Simulation summary

compound  symmetry  system  theory  remark  result
SrCaSi (001) surface  Pnma, #62  9.1 Å film  GGA-PBE  -  computed band gap 0.3 eV
SrZn₂N₂ (110) surface  P2/m, #10  7.6 Å film  r2SCAN+D3(BJ)  doubtful  work function 3.5 eV
CSi7  P1  neutral Si vacancy (site 6 of 7), under -0.75% of biaxial strain in the (001) plane (on the ordered crystal's own axes), 32-atom cell  GFN1-xTB (tight binding)  -  density of states within about 0.4 eV of the Fermi level 0.292 states/eV per atom
BiSbTe₃  -  neutral Te-site vacancy (VTe) (next to 1 Bi and 2 Sb) in a sheet, 20-atom cell  GGA-PBEsol  doubtful  electron affinity 4.4 eV